formation of CH$_{3}$CCHC(CH$_{2}$)O* and O* from CH$_{3}$C(O)CHC(CH$_{2}$)O* on the Co/Si-terminated CoSi(100) slab at an initial coverage of 15.4 Si* per nm², lateral cell area: 1.17 nm² by harmonic transition-state theory on RPBE//rev-vdW-DF2 (remark: the surface itself rearranges; the layer rearranges into a higher form than its reference, and a lower one may exist) → lg(k$_{rev}$/s⁻¹) at 300 °C, site-normalised, unit coverages -3.4
SiH$_{2}$Cl$_{2}$(a) → SiHCl$_{2}$(a) + H(a) on Ti$_{5}$Si$_{3}$(0001)-Si/Ti by harmonic transition-state theory on RPBE//rev-vdW-DF2 (remark: the program warned about an electronic state; its magnetic state may differ from rev-vdW-DF2's; the saddle has no imaginary mode on a rigid slab; it probably has a faster way to split) → lg(k$_{rev}$/s⁻¹) at 300 °C, site-normalised, unit coverages 0.4